DFT results

r2SCAN+U run on neodymium manganese oxide (Nd5Mn2O12) [C2/m] (remark: 4f levels left out) finished: net non-4f magnetic moment = 5 μB per formula unit, magnetisation excluding the 4f contribution = 0.22 T, Fermi-level spin polarization in percent (4f moments excluded) = 98
r²SCAN run on intermetallic MgCo4Zn8 [I4/mmm] finished: distance between nearest cobalt atoms = 2.45 Å, shortest Co–Zn distance = 2.47 Å, shortest Mg–Zn distance = 2.80 Å